DFT results

LiSrInN₂ [P3m1, no. 156] | DFT-r2SCAN | E_form -0.52 eV/atom